Simulation summary

Cu2CdSnO4 in #12, -1.2% biaxial strain in the (100) plane by GLLB-SC => computed E_gap 1.3 eV
TiRu2Cu in #123 by PBE => computed E_gap 0.0 eV